{"formula": "ScMn2AlC", "sg": "P4/mmm", "case": "ferromagnetic (110) sheets with alternating magnetization", "xc": "LDA", "total magnetic moment per atom [μ_B/atom]": 0.0}
{"formula": "MnCd3", "sg": "P4/mmm", "case": "sheared by +2.25% between the [100] and [001] axes", "xc": "PBE", "total magnetic moment per atom [μ_B/atom]": 0.0}
{"formula": "NiO (nickel oxide)", "sg": "R-3m", "case": "+3% biaxial strain parallel to (0001)", "xc": "PW91+U", "total magnetic moment per atom [μ_B/atom]": 0.0}
{"formula": "SrCoCO2", "sg": "P4/mmm", "xc": "revPBE", "total magnetic moment per atom [μ_B/atom]": 0.1}